{"formula": "clean RuAl(110) surface", "case": "surface Ru atom (bonded to 6 Al and 4 Ru, and to C of the adsorbate; 0.1 Å above the adsorbate-free surface's top heavy atom) beside reacted GaMe3 (split into CH3Ga (on Ru), CH3 (on Ru) and CH3 (on Al and Ru)), at a coverage of 1.00/nm²", "xc": "r2SCAN+rVV10", "remark": "other products may be lower", "shortest bond length Ru-Al [Å]": 2.54, "longest bond length Ru-Al [Å]": 2.65, "shortest bond length Ru-Ru [Å]": 2.91, "longest bond length Ru-Ru [Å]": 3.03, "bond length Ru-C (to the adsorbate) [Å]": 2.27}